First-principles data

formula; system; functional; remark; result
initially bare Cu(100), after adsorbing 23.7 O per nm²; reaction O(g) → O(surface), 1.01 nm² cell; r2SCAN+rVV10; "this method missed its lab check; a rebuilt layer, which a real surface needn't reach; its electronic state is in doubt; r2SCAN+rVV10's magnetism here may be an artefact"; mean reaction energy (from zero up to this coverage) -4.35 eV
AlN(10-10), with one OH on each top Al and one H on each top N, after replacing 2.2 OH per nm² by F; reaction OH(surface) + HF(g) → F(surface) + H2O(g), 0.93 nm² cell; r2SCAN+rVV10; "not checked against measurements; the starting surface has a lower form"; "mean reaction energy (from zero up to this coverage) -0.46 eV; mean reaction energy (from 1.1 per nm² up to this coverage) -0.48 eV"